We ran r²SCAN+rVV10 on an unsupported (001) nanosheet comprising 8 cationic layers of t-HfO2 (P42/nmc) (indexed on a 3.6 × 3.6 × 5.2 Å cell, with 2 × (O replaced by 2 F) on each face per 25 Å² cell) (remark: the same calculation in HSE06 missed its lab check; it may have no barrier to the lower form; only metastable; the k-mesh can miss a band edge) and found that its ionization energy from the bulk VBM averaged over both surfaces is 8.77 eV. When a Ga atom (bonded to 4 O; 3.49 Å from the defect) at interstitial H (charge -1; as a hydroxyl; nearest metals Ga at 2.3 Å, Zn at 2.5 Å, Ga at 2.7 Å, Zn at 2.8 Å and Ga at 2.9 Å) in gallium zinc oxide (amorphous, 2 Ga per 1 Zn) is calculated with DFT-r2SCAN (remark: such values missed their lab check; a learned potential made the glass; metals trap two of the electrons), the C_Q(⁷¹Ga) is -14.2 MHz and the η_Q is 0.84. When a short-circuited capacitor of tetragonal P4mm KNbO3(001) with Ir-terminated IrAl(001) electrodes (16 cation planes thick, ending in NbO2 below and KO above, CsCl-type IrAl strained to fit the film, abrupt single-domain model, polarized toward the top interface) is calculated with RPBE on r²SCAN+rVV10 geometries (remark: not checked against measurements; the electrode is strained by up to 6.1%; sensitive to the k-mesh; carriers spilled into the film in r2SCAN+rVV10, so barriers and fields reflect a pinned band edge, not the interface), the out-of-plane electric field E_z inside the film (negative if antiparallel to P) is -1.3 MV/cm. We ran RPBE//rev-vdW-DF2 on the reaction Ti(N(CH3)2)2Cl2* + SiCl3* → Ti(N(CH3)2)2Cl* + SiCl4* on Si/Ti-terminated C54-TiSi2(131) (axes a < b < c) (remark: close to its periodic image, so may depend on the cell's size; only an estimate, as no saddle converged; further bonds break past the saddle) and found that its reaction barrier referenced to the separately adsorbed reactants is 1.23 eV. We ran DFT-r2SCAN on an O atom (bonded to 1 Ga and 2 Zn; 3.74 Å from the defect) at an O vacancy (charge +2; the missing O was bonded to 2 Ga and 1 Zn; nearest metals Ga at 1.9 Å, Zn at 2.6 Å, Ga at 2.6 Å, Ga at 3.3 Å and Zn at 3.4 Å) in amorphous In-Ga-Zn oxide (In:Ga:Zn = 1:3:2) (remark: not checked against measurements; a learned potential made the glass; without the cell's charged background, about 0.2 eV higher per unit of positive charge; with the core hole its sign may differ) and found that its initial-state O 1s core-level binding energy shift relative to the O average in the defect-free film is -0.67 eV and its initial-state ΔBE(O 1s) vs. the same atom without the defect is -0.29 eV. When the reaction HCHO* → HCO* + H* on Ir(111) precovered with 2.9 PF3 per nm² (1.03 nm² cell) is calculated with rev-vdW-DF2 (remark: the saddle is mainly another motion than the bond's breaking), the C-H separation at the saddle point for the dissociating bond is 1.15 Å, the ν‡ (magnitude of the imaginary frequency, fixed slab) is 157 cm^-1, the net Bader charge of the adsorbate at the transition state is -0.40 e and the ZPVE correction to the forward barrier height is -0.07 eV. When Cu(Nb) in ferroelectric NbLiO3 is calculated with DFT-r2SCAN (remark: the spin is unsure), the local magnetic moment on the Cu atom in charge state +2, within its PAW sphere is 0.92 Bohr magnetons, the local magnetic moment on the Cu atom in charge state -2, within its PAW sphere is 0.97 Bohr magnetons and the local magnetic moment on the Cu atom in charge state -3, within its PAW sphere is 0.68 Bohr magnetons. When the reaction YH2* + F* + SiH4(g) → YH3* + SiH3F(g) at a top Y atom (originally bonded to 3 O and 3 F) on bixbyite-structure Y2O3(111) fluorinated to 3.1 F per nm² (1.94 nm² cell) is calculated with ωB97M-V//r²SCAN+rVV10 (remark: not checked against measurements), the reaction energy for uptake of the ligand is 1.28 eV. When the dissociation of adsorbed H2O to adsorbed OH and H on Rh(111) with 1.9 preadsorbed acetylacetonate ligands per nm² (1.57 nm² cell, acac: acetylacetonate) is calculated with r²SCAN+rVV10//rev-vdW-DF2 (remark: the same calculation in rev-vdW-DF2 missed its lab check on clean surfaces' barriers; any barrier to entering the layer is left out; the slab's lower magnetic state isn't used), the transition-state level on the energy profile, with the gas-phase reactant as zero is 0.12 eV. We ran DFT-r2SCAN on a single additional Ni atom in ZrB2 (No. 191) (having taken the site of one B, which it pushed off) and found that its Ni site moment, m(Ni) is 0 Bohr magnetons, its relaxation volume is 20.4 Å3 and its nearest Ni–B separation is 1.95 Å. When the ligand transfer F* + HCl → Cl* + HF, which hands Cl to a top In atom (originally bonded to 3 O and 3 F) on bixbyite-structure In2O3(111) fluorinated to 3.4 F per nm² (1.78 nm² cell) is calculated with rev-vdW-DF2//r²SCAN+rVV10 (remark: r2SCAN+rVV10 missed its lab check on barriers; a barrierless path may exist; the reagent may bind far more strongly at the surface's O), the activation barrier relative to the adsorbed state is 0.36 eV and the largest cumulative energy rise from any state to a later one on the reaction and desorption pathway is 0.91 eV. We ran DFT-r2SCAN on an O vacancy holding two H in amorphous In-Zn oxide (In:Zn = 1:2) (remark: a learned potential made the glass; not checked against measurements; the RPA puts such levels lower in energy) and found that its site-to-site standard deviation of the +2/0 thermodynamic transition level is 0.18 eV. When the ligand transfer F* + SiCl3(CH3) → Cl* + SiFCl2(CH3), which hands Cl to a top Al atom (originally bonded to 2 O and 2 F) on amorphous Al2O3 (7.2 F nm⁻²) (1.11 nm² cell) is calculated with r²SCAN+rVV10 (remark: not checked against measurements; one patch of a glass that a learned potential made; the surface is metastable, as it has a lower form), the energy of the most strongly bound state found relative to the separated reactants is -1.17 eV and the ΔE from the most strongly bound state found to the isolated products is 0.89 eV. We ran harmonic transition-state theory on r²SCAN+rVV10//rev-vdW-DF2 on WO2Cl2* dissociation into WOCl2* and O* on the Si-terminated (112) surface of tetragonal WSi2 with 8.0 preadsorbed Cl atoms per nm² (1.24 nm² cell) (remark: the same calculation in rev-vdW-DF2 missed its lab check on clean surfaces' barriers; the surface itself rearranges; the layer rearranges into a higher form than its reference, and a lower one may exist; an adsorbed state may be short-lived; the layer has a lower arrangement that the search missed; may include a further rebuilding of the surface; may be too fast, as any rise to the separated fragments isn't counted) and found that its log10(k_f/s⁻¹) at 200 °C is 4.2, its log10(k_f/s⁻¹) at 300 °C is 5.7 and its log10(k_f/s⁻¹) at 400 °C is 6.8. We ran HISS on V_O near the interfaces of SiO2 on the two polar faces of 4H-SiC (2.6 Å into the amorphous SiO2 from interface 2, the C face, (000-1), of 4H-SiC against SiO2, total charge 0, reaction: Si-Si + H2O → Si-OH + H-Si) (remark: one path at one site in one model; an end point may not be fully relaxed; the top is that of the reactants' approach, before the bond breaks; the bond breaks after this top; not checked against measurements) and found that its reverse energy barrier is 3.20 eV. When Ti_4 on bare Si(100)-p(2×2) with tilted (buckled) dimers (lowest form found, unreacted with the surface) is calculated with HSE06+D3(BJ)//r²SCAN+rVV10 (remark: the same calculation in r2SCAN+rVV10 missed its lab check; may include a change of the surface itself; an atom lies within the surface; a much lower form may have been missed; the flat form isn't level), the average binding energy per atom of the supported cluster, free-atom reference (positive = bound) is 4.72 eV. We ran HSE06 on r²SCAN geometries on an O atom (bonded to 2 In and 1 Ga; 3.77 Å from the defect) at interstitial H (charge -1; as a hydroxyl; nearest metals In at 2.5 Å, In at 2.5 Å, In at 2.5 Å, Ga at 2.9 Å and Ga at 3.1 Å) in indium gallium oxide (amorphous, 1 In per 2 Ga) (remark: such values missed their lab check; a learned potential made the glass; metals trap two of the electrons, and in HSE06 such forms are almost never as stable as charge +1; includes a lasting rearrangement of the glass) and found that its ¹⁷O quadrupole coupling C_Q (eQV_zz/h) is 5.23 MHz. We ran HSE06 on r²SCAN geometries on the recoil ejection of Cl from the surface of chlorinated rutile TiO2(110), with 2.6 terminal Cl and 2.6 bridging Cl per nm² (kick along the outward normal to the Cl atom, which has 1 Cl-Ti bond to the surface and is outermost, 1.15 nm² cell at 0 K) (remark: not checked against measurements) and found that its vertical dissociation energy for removing a neutral chlorine atom at fixed geometry is 3.73 eV. When an O atom (bonded to 2 In, 1 Ga and 1 Zn; 3.75 Å from the defect) at interstitial H (charge -1; as a hydroxyl; nearest metals In at 2.5 Å, In at 2.6 Å, Ga at 2.6 Å, In at 2.6 Å and In at 2.8 Å) in amorphous In-Ga-Zn oxide (In:Ga:Zn = 3:2:1) is calculated with HSE06 on r²SCAN geometries (remark: such values missed their lab check; a learned potential made the glass; it may ionize in a larger cell; metals trap two of the electrons, and in HSE06 such forms are almost never as stable as charge +1; the sign means little, as η is near 1), the ¹⁷O quadrupole coupling C_Q (eQV_zz/h) is 2.06 MHz. We ran DFT-r2SCAN on the Si(C)–Mg(Si) complex in 4H-SiC (No. 186) (4H polytype, charge +3, Cs symmetry, local vibrational mode: the 3rd highest of 4, mostly of atoms other than the defect's Si, in a phonon gap) (remark: its lab check passed, but had no case like this) and found that its ν_harm is 667 cm^-1 and its harmonic frequency with ¹³C replacing one ¹²C atom 1.97 Å from the defect's Si is 656 cm^-1. When a Pca2_1 Hf0.5Zr0.5O2 (111) slab in vacuum (6 cation layers) (polar axis c, Hf and Zr in alternate planes, 1×2 cell, with 2 × (OH⁻ added on the positive face and H⁺ added on the negative face), doped with 2 Y for Hf and 1 O vacancy per 91 Å² cell, dopants in the outermost cation layer at the polarization's negative face) is calculated with PBEsol on r²SCAN+rVV10 geometries (remark: not checked against measurements; includes a lasting rearrangement of the host), the solution energy with chemical potentials set by bixbyite-type Y2O3 and m-HfO2 is -0.658 eV per Y. When monoclinic (P21/c) Hf0.5Zr0.5O2 with La on 12.5% of cation sites and F on 6.25% of anion sites (stress-free, one quasi-random Hf14Zr14La4O60F4 cell) is calculated with DFT-r2SCAN, the average clamped static dielectric constant is 20.2, the smallest principal value of ε_r^S (static) is 17.9, the intermediate principal static κ at fixed strain is 20.0 and the largest eigenvalue of the static dielectric tensor at fixed strain is 22.8. When (0001)-oriented wurtzite-type Al0.67Sc0.33N between Ru(0001) electrodes at zero bias (8 cation planes thick, ordered alloy with zigzag chains of the rarer cation, hcp Ru strained to fit the film, abrupt single-domain model, polarized from bottom to top, with one N moved from the film's outermost layer into the electrode at the top interface, one per 83 Å², neutral cell, planes counted from the interface that the polarization points away from) is calculated with r²SCAN+rVV10 (remark: not checked against measurements), the DOS at the Fermi level in cation layer 7 is 0.0079 per eV per cation and the DOS at the Fermi level in cation layer 8 is 0.056 per eV per cation. We ran r²SCAN on HSE06 geometries on the P(Si)–F(O) complex in HfSiO4 (No. 141) (charge -1, spin 1/2, about C1 symmetry, nucleus: O with 1 P at 1.70 Å and 2 Hf at 2.11 to 2.16 Å, 1.7 Å from the atom with the most spin) (remark: this charge is never the stable one) and found that its e²qQ/h for ¹⁷O is -3.03 MHz and its atomic spin population (Voronoi partitioning) is 0.119 electrons. We ran ωB97M-V/SMD//B3LYP-D4 on H3PO4-assisted hydrolysis of the Si–O bond in Si(OH)3-OAl(OH)2(H2O) (aluminum silicate cluster model) in aqueous solution (3 further explicit waters, etchant at 1 mol/L, associative path) (remark: this method missed its lab check; the metal has fewer neighbors than in many solids, so may react far more easily than its film; the metal may hold too few waters; forms with a further bridge, which can be much lower, were left out) and found that its ΔG‡ at 25 °C (maximum rise in G from the reactants or any prior minimum) is 84.0 kJ/mol and its log10 k (Eyring, per bond, k in s⁻¹, 25 °C, 1 M etchant) is -1.9. When gaseous Co(EtCp)F (name: (ethylcyclopentadienyl)fluorocobalt) is calculated with binary-encounter-Bethe (BEB) theory on Hartree-Fock orbitals with an ωB97M-V threshold (remark: not checked against measurements; its ionization threshold is unsure), the total ionisation cross section σ_ion for 10 eV electrons is 0.310 Å², the total ionisation cross section σ_ion for 12 eV electrons is 0.955 Å², the total ionisation cross section σ_ion for 15 eV electrons is 2.12 Å², the total ionisation cross section σ_ion for 20 eV electrons is 5.60 Å², the total ionisation cross section σ_ion for 30 eV electrons is 11.3 Å² and the total ionisation cross section σ_ion for 50 eV electrons is 16.6 Å². When the etch step CCl4(g) → CCl3 (on 3 Ni) + Cl (on 3 Ni), where the CCl3 is held only through its Cl, with no bond from its C to the surface (CCl4 breaking its C-Cl bond) on uncovered Ni(111) surface (0.83 nm² cell) is calculated with RPBE//r²SCAN+rVV10 (remark: not checked against measurements; a far lower form of the product probably exists), the ΔE from the separated reactants to the product is -0.20 eV. When the reaction Co(CH3CH(CH2)NC(CH3)NCH(CH3)CH3)* → Co* + CH3CH(CH2)NC(CH3)NCH(CH3)CH3* on Co/Si-terminated CoSi(100) precovered with 15.4 Si per nm² (1.56 nm² cell) is calculated with harmonic transition-state theory on r²SCAN+rVV10//rev-vdW-DF2 (remark: the same calculation in rev-vdW-DF2 missed its lab check on clean surfaces' barriers; the surface itself rearranges; the layer rearranges into a lower form than its reference; an adsorbed state may be short-lived; the layer is metastable; the slab's lower magnetic state isn't used), the log10 k_b (s⁻¹ per site, unit coverages) at 300 °C is -0.5. We ran r²SCAN+rVV10 on the etch step (*N)2(*NH)Hf(NH2) + HF(g) + H2O(g) → (*N)2(*NH)HfF + H2O(g) + NH3(g) (HF replacing NH2, with H2O as the proton's relay; Hf in place of the reacting Si atom; the site also has a dative bond to *NH) on β-Si3N4(0001) with NH2 and NH coverages of 6.0 and 6.0 nm⁻² (1.50 nm² cell) (remark: not checked against measurements; a proton is already shared or passed in the adsorbed state) and found that its pre-reaction coadsorption energy of the two molecules (negative values indicate binding) is -1.81 eV. When Ba(Zn) in ZnO (neutral) is calculated with HSE06 (partly with r²SCAN force constants) + T-matrix (remark: not checked against measurements), the frequency of the lowest phonon-scattering resonance, sharp or broad, determined from scattering phase shifts is 1.7 THz. When silicon-doped BP (F-43m) with a dopant concentration of 6.7×10²⁰ atoms/cm³ (1.56% of the phosphorus replaced) (periodic array of neutral dopants, at the undoped r2SCAN lattice, no spin-orbit coupling) is calculated with DFT-r2SCAN (remark: the same calculation in HSE06 missed its lab check), the optical effective mass of holes m*_opt is 0.413 m_e and the plasma energy E_p without background dielectric screening is 1.50 eV. We ran DFT-r2SCAN on an isolated 1.2 nm thick (10-10) slab of TaSi2 (No. 180) (17 atomic layers, both faces Si-terminated and cut 0.66 Å above the next Si layer, 300 K, current along [0001]) (remark: not checked against measurements) and found that its Sharvin conductance per width G_Sh/W at a Fermi-level offset of -0.2 eV is 2.47 G₀/nm, its Sharvin conductance per width G_Sh/W at a Fermi-level offset of -0.1 eV is 4.36 G₀/nm, its Sharvin conductance per width G_Sh/W at a Fermi-level offset of +0.1 eV is 5.59 G₀/nm and its Sharvin conductance per width G_Sh/W at a Fermi-level offset of +0.2 eV is 4.94 G₀/nm.